Calculated properties

BaCdCu4O6 (C2/m) by r2SCAN (remark: doubtful: the cell and its end members may not have kept one structure) -> energy of mixing from BaCu2O3 and CdCu2O3 in the Cmmm structure 39.88 meV/atom